According to DFT-PBE, GaScO3 [C2/m] has a mean atomic volume of 12.1 Å3/atom.
At the SCC-DFTB (tight binding) level, the (0001) surface of hcp Ag [P63/mmc] (7.1 Å film) shows an E_surf of 1.11 J/m2. Experimentally, Ag (Fm-3m) has a mean surface energy of 1.13 J/m².